InGaAl4As6 (#8), neutral v_As center (site 6 of 6), supercell size: 36 atoms, reference: pure elements by DFT-HSE06 (remark: doubtful: it includes the strain energy of another functional's geometry) → E_form 3.62 eV